hafnium oxyphosphate (space group Cmce) by DFT-HSE06 → high-frequency relative permittivity 3.02, min. optical phonon freq. (Γ point) 60 1/cm, highest Γ-point phonon frequency including LO–TO splitting 1317 1/cm
Be2GeF6 (space group C2) by DFT-r2SCAN → high-frequency relative permittivity 2.21